| Crystal | Space group | Theory | Volume per atom [Å³/atom] |
|---|---|---|---|
| In6IrSr | P4/mmm | DFT-r2SCAN | 25.6 |
| CaITeTl | R3m | r2SCAN+rVV10 | 37.2 |
| Mg2CuGa | Cmcm | DFT-r2SCAN | 17.2 |
| Ti3Cr8Al | R3m | DFT-r2SCAN | 13.1 |